Computed values

InGa$_2$Al$_3$As$_3$P$_3$ (No. 1) by WC -> conduction-band effective mass 0.10 m₀
Ni$_4$FeRu$_3$ (No. 166) by PW91 (remark: doubtful: it includes the strain energy of another functional's geometry) -> enthalpy of formation 0.13 eV per atom
SrCuO$_2$ (No. 63) by MACE-MPA-0 (machine-learned potential) -> volume per atom 14.7 Å3/atom
Si3GeSn2 (Imm2) by MACE-MPA-0 (machine-learned potential) -> lowest optical phonon frequency at Γ (imaginary shown as negative) 65.88 cm-1